Simulation summary

compound & space group & case & method & remark & surface energy per unit area [J/m^2] \\
\hline
InAsTe3 & P2_1/c, no. 14 & (101)-oriented surface & r2SCAN & perhaps lowered by a distortion & 0.10 \\
Ta2Nb3Mo2 & R-3m, no. 166 & (0001)-oriented surface & r2SCAN & - & 2.80 \\
Pb2HfZrO6 & Cm, no. 8 & (111)-oriented surface & r2SCAN & - & 1.17 \\
NbBr2Cl2 & Immm & (112) surface & r2SCAN+rVV10 & - & 0.23 \\
SrWN3 & P2_1/c, no. 14 & (100)-oriented surface & r2SCAN+rVV10 & - & 0.99 \\
CuGaSnSe4 & I-4, no. 82 & (101)-oriented surface & r2SCAN & may be polar & 0.47 \\
pyrochlore lanthanum hafnate & Fd-3m, no. 227 & (211)-oriented surface & r2SCAN & - & 1.85 \\
Ta2Fe3Ga & P6_3/mmc, no. 194 & (10-11)-oriented surface & r2SCAN & - & 2.76 \\
Nb13Pd3 & Amm2, no. 38 & (010)-oriented surface & r2SCAN & - & 2.23 \\
Hf3Te2 & I4/mmm & (001) surface & r2SCAN+rVV10 & - & 0.23 \\
HfZrO4 & P21/c & (11-1) surface & r2SCAN & - & 1.29 \\
CaCu10Zn2 & Fmmm & (011) surface & r2SCAN & - & 1.36 \\